DFT results

| Compound | Symmetry | Functional | Result |
|---|---|---|---|
| Hf₂Ni₄ZnGa | P3̄m1 | r²SCAN | elastic stiffness constant C11 259 GPa; elastic stiffness constant C12 143 GPa; elastic stiffness constant C13 116 GPa; elastic stiffness constant C33 264 GPa; elastic stiffness constant C44 62.9 GPa; elastic stiffness constant C14 3.4 GPa |
| PdPtGa₂ | P2₁ | r²SCAN | elastic stiffness constant C11 253 GPa; elastic stiffness constant C12 126 GPa; elastic stiffness constant C13 123 GPa; elastic stiffness constant C22 249 GPa; elastic stiffness constant C23 124 GPa; elastic stiffness constant C33 252 GPa |
| Sc₅IrPd₂ | I4/mcm | r²SCAN | elastic stiffness constant C11 140 GPa; elastic stiffness constant C12 105 GPa; elastic stiffness constant C13 77.6 GPa; elastic stiffness constant C33 118 GPa; elastic stiffness constant C44 19.3 GPa; elastic stiffness constant C66 24.0 GPa |
| CoTeSe₂ | P2₁/m | r2SCAN+rVV10 | elastic stiffness constant C44 14.4 GPa; elastic stiffness constant C55 14.0 GPa; elastic stiffness constant C66 7.1 GPa; elastic stiffness constant C15 -1.6 GPa; elastic stiffness constant C25 -3.2 GPa; elastic stiffness constant C35 -10.8 GPa |
| Y₃Pd₇Ga₄ | C2/m | r²SCAN | elastic stiffness constant C11 179 GPa; elastic stiffness constant C12 91.7 GPa; elastic stiffness constant C13 99.0 GPa; elastic stiffness constant C22 169 GPa; elastic stiffness constant C23 109 GPa; elastic stiffness constant C33 167 GPa |
| SrY₂PdO₆ | P2₁/c | r²SCAN | elastic stiffness constant C11 229 GPa; elastic stiffness constant C12 105 GPa; elastic stiffness constant C13 68.3 GPa; elastic stiffness constant C22 278 GPa; elastic stiffness constant C23 64.5 GPa; elastic stiffness constant C33 138 GPa |
| Ti₃Ni₂Si₃ | Cmcm | r²SCAN | elastic stiffness constant C11 279 GPa; elastic stiffness constant C12 156 GPa; elastic stiffness constant C13 96.0 GPa; elastic stiffness constant C22 241 GPa; elastic stiffness constant C23 120 GPa; elastic stiffness constant C33 321 GPa |
| V₂WTe₆ | C2/m | r2SCAN+rVV10 | elastic stiffness constant C11 43.6 GPa; elastic stiffness constant C12 9.1 GPa; elastic stiffness constant C13 24.1 GPa; elastic stiffness constant C22 100 GPa; elastic stiffness constant C23 8.7 GPa; elastic stiffness constant C33 56.2 GPa |
| Tm₆ReO₁₂ | R3̄ | r²SCAN | elastic stiffness constant C15 20.3 GPa |
| TbOF | R-3m | r²SCAN | elastic stiffness constant C11 251 GPa; elastic stiffness constant C12 109 GPa; elastic stiffness constant C13 104 GPa; elastic stiffness constant C33 225 GPa; elastic stiffness constant C44 82.9 GPa; elastic stiffness constant C14 22.9 GPa |
| V3WSe8 | Cm | r2SCAN+rVV10 | elastic stiffness constant C11 42.9 GPa; elastic stiffness constant C12 13.4 GPa; elastic stiffness constant C13 13.5 GPa; elastic stiffness constant C22 159 GPa; elastic stiffness constant C23 42.9 GPa; elastic stiffness constant C33 152 GPa |
| La₈NiAl₂ | C2/m | r²SCAN | elastic stiffness constant C46 2.8 GPa |